First-principles data

- the reaction CH2OH* → CHOH* + H* on Ir(111): rev-vdW-DF2 (remark: not checked against measurements) reaction energy (each species adsorbed separately) -0.31 eV